{"compound": "amorphous SiO2 surface model (OH coverage = 4.1 nm⁻²)", "system": "band of the antisymmetric C-H stretch of CH3 bonded to N (mixed with the symmetric C-H stretch of CH3 bonded to C; the lower in wavenumber of 2 such; one mode per cell) at the reacting site after the step O-H* + (O)2Hf(NEtMe)2* → (O)3Hf(NEtMe)* + HNEtMe (earlier: Hf(NEtMe)4 binds at O-H and loses NEtMe as HNEtMe, then the grafted group loses NEtMe as HNEtMe to another O-H), slab model with a cell area of 1.5 nm²", "method": "r²SCAN+rVV10", "remark": "not checked against measurements; one small patch, and a learned potential made the glass; the product may have lower forms", "infrared intensity per cell for polarization perpendicular to the surface [km/mol]": 0.5}